Calculated properties

Calculations on V_O–Cl complex near the a-HfO2/a-SiO2 interface (z = 2.7 Å into amorphous HfO2, with z = 0 at interface 1) with DFT-r2SCAN (remark: one site in one model; the glass itself may hold the carrier; involves a charge at which the stack's own anions bond to each other; the same calculation in HSE06 missed its lab check) yield a (+3/+1) charge transition level above the a-HfO2 VBM of 0.00 eV.
With TASK, we obtain for interstitial O near the interface of amorphous HfO2 on amorphous Al2O3 (0.1 Å into the amorphous Al2O3 from interface 2, bonded to 1 Al + 2 Hf + 1 O at charge 0, bonded to 1 Al + 2 Hf at charge -2) (remark: one site in one model; not converged with the cell's size; the same calculation in HSE06 missed its lab check) a (0/-2) charge transition level above the a-HfO2 VBM of 0.91 eV.